Simulation summary

r2SCAN gives the (001) surface of yttrium aluminum germanide YAlGe (space group Cmcm) a work function φ of 4.0 eV.
r2SCAN gives the (211) surface of Zr3Ge (space group P42/n) a work function φ of 4.0 eV.
r2SCAN gives the (310) surface of Zr4CuGe (space group I422) a work function φ of 3.8 eV.
r2SCAN gives the (10-13) surface of zirconium palladium phosphide ZrPd<sub>2</sub>P<sub>2</sub> (space group P-3m1) a work function φ of 4.7 eV.